Compound & Space group & System & Theory & Remark & Highest phonon wavenumber at q = 0 (without LO–TO splitting) [cm⁻¹] \\
\hline
Zr2Ti2GeSi & P4mm, #99 & under biaxial strain of -1% in the (001) plane & PET-OMat-S (machine-learned potential) & without LO-TO splitting & 327 \\
Cs4Mg2Zn2As3P & Fmm2, #42 & - & PET-MAD-S 1.6 (machine-learned potential) & without LO-TO splitting & 299 \\
TaIrAu & Imm2, #44 & - & r2SCAN & without LO-TO splitting & 174 \\
Sr3SSe2 & P-3m1, #164 & pressure: 0.5 GPa & r2SCAN+D3(BJ) & without LO-TO splitting & 243 \\
TiSi4C5 & P3m1, #156 & - & PBEsol & without LO-TO splitting & 886 \\
Hg2Zn3SSe4 & R3m, #160 & - & r2SCAN & without LO-TO splitting & 313 \\
Cu2IrAg & P4/mmm, #123 & - & HSE06 & without LO-TO splitting & 237 \\
CoAg7 & I4/mmm, #139 & - & r2SCAN & not the ground state; without LO-TO splitting & 177 \\